We ran r2SCAN+rVV10 on MoSe2 on MoSi2N4 and found that its E$_b$ is 18.9 meV/Å², its interfacial distance is 3.39 Å and its interfacial dipole is 0.146 eV. We ran r2SCAN+rVV10 on a bilayer with ZrSe$_2$ on top of HfSSe and found that its E$_b$ is 13.9 meV/Å², its interfacial distance is 3.42 Å and its interfacial dipole is 0.0250 eV. When a bilayer with CF on top of In2Se3-tet is calculated with r2SCAN+rVV10, the E$_b$ is 11.8 meV/Å² and the interfacial distance is 3.08 Å. When SnO on ZrNI is calculated with r2SCAN+rVV10, the E$_b$ is 11.5 meV/Å², the interfacial distance is 3.98 Å and the interfacial dipole is 0.0659 eV.